Computed values

Compound, Symmetry, System, Theory, Remark, Result
ordered W0.5Mo0.5O3, Imma, +1% [010] uniaxial strain, DFT-r2SCAN, doubtful, elastic strain energy 1.933 meV per atom
WNbAl10, P312, -, PET-OMat-S (machine-learned potential), -, C44 106.2 GPa
AuCrS2, P-3m1, cell parameters taken from AuCrSe2, RPBE, -, net spin moment 0.75 μB per atom
Pb4SSeTe2, Pmm2, -1.6% biaxial strain in the (001) plane, DFT-PBE, -, elastic strain energy 4.382 meV per atom; mean in-plane stress (negative in compression) -1.401 GPa
HfSSe, -, two-dimensional crystal, MACE-MPA-0 (machine-learned potential), -, average in-plane Young's modulus of the sheet 68.40 N/m
berlinite-type gallium(III) phosphate, -, -, DFT (LDA), -, average electron effective mass 0.52 m_0
Zn2PbO4, Fd-3m, -, DFT (LDA), doubtful: it includes the strain energy of another functional's geometry, formation energy -1.42 eV atom⁻¹
simple cubic elemental bismuth, -, -, PW91, -, density of states within about 0.2 eV of the Fermi energy 0.557 states/eV per atom; average vF 16.72 10⁵ m/s